First-principles data

[r2SCAN+rVV10] RbCdInI₄ in No. 11: cell volume per atom = 42.0 A^3/atom
[r2SCAN] ZnPdP₂O₇ in No. 74: cell volume per atom = 11.0 A^3/atom
[r2SCAN+U] Ca₂NiTa₂O₈ in No. 15: cell volume per atom = 12.1 A^3/atom
[r2SCAN+rVV10] Tl₉InTe₆ in No. 87: cell volume per atom = 31.7 A^3/atom